Computed values

(10-13) Y2Pt3Cu surface (space group P6_3/mmc, #194)
functional: r2SCAN meta-GGA
γ_surf: 1.57 J m-2

(210) BaCu2Te2 surface (space group Pnma, #62)
functional: r2SCAN+rVV10
γ_surf: 0.59 J m-2